According to revPBE, the B2PSb (11-20) surface (P3m1, No. 156) (8.7 Å film) (remark: doubtful: it includes the strain energy of another functional's geometry) has a surface energy of 0.66 J/m².